Calculated properties

When Lu4Sc2IrO12 [P1] is calculated with HSE06, the net magnetization is 0.2 Bohr magnetons per atom. When the point defect Pᵢ⁰ in hexagonal LiSrP [P6₃/mmc, #194] (24 atoms per supercell, pure elements as reference) is calculated with PBEsol, the defect formation energy is 1.4 eV. We ran PBEsol on triclinic AgInZrTe₃ [P1̄, #2] and found that its lattice parameter a is 4.066 angstrom, its b-axis lattice constant is 8.770 angstrom and its unit-cell parameter c is 9.900 angstrom. We ran SCAN on the point defect Mo_Sn in L12 Pd₃Sn [Pm3̄m, #221] (1/8 substitution) (remark: doubtful: the moment doesn't fit the electron count, so bands are partly filled on this k-mesh) and found that its total magnetic moment per cell is 1.483 μ_B and its largest local magnetic moment (spin contribution) is 1.192 μ_B. We ran SOGGA11 on the point defect Zr_Ni in Cu3Au-type PtNi₃ (1/24 substitution) and found that its DOS near E_F (about ±0.4 eV) is 1.599 states/eV per atom, its spin polarization P close to the Fermi level is -39.27 %, its total magnetic moment per cell is 14.32 μ_B and its largest local magnetic moment (spin contribution) is 0.663 μ_B. When triclinic Zr₅ScNbRh₅ [P1, #1] (two solute atoms far from each other) is calculated with r2SCAN, the shortest Sc···Sc pair distance d_min is 4.573 angstrom. We ran HSE06 on the (1 0 0) tetragonal Sr₂CuCrO₃S surface [P4/nmm, #129] (5.8 Å thick film) and found that its largest local magnetic moment (spin contribution) is 2.519 μ_B. We ran PBEsol on rhombohedral RuCoNi₂ [R3̄m, #166] and found that its atomic volume is 11 A^3/atom. When the point defect V_O⁰ in orthorhombic AsOF [Pna2₁, #33] (periodic cell with 24 atoms) is calculated with r2SCAN+D3(BJ), the mean outward NN displacement Δr around the defect is -0.275 angstrom and the greatest distance moved by any host atom is 0.654 angstrom. When monoclinic Bi₅AsSb₂Se₄Te₈ [Pm, #6] is calculated with r2SCAN+D3(BJ), the ΔE_f is -0.2 eV/atom. When the point defect Si_As (next to 3 Al and 1 Ga) in trigonal GaAl₅As₃Sb₃ [P3m1, #156] (1/12 substitution) is calculated with mTASK, the calculated largest E_g near the Fermi energy is 1.192 eV and the calculated energy gap between occupied and unoccupied states is 0.000 eV. We ran BEEF-vdW on the (1 0 0) tetragonal ScAlGe surface [P4/nmm, #129] (15.4 Å thick film) and found that its DOS near E_F (about ±0.2 eV) is 0.575 states/eV per atom.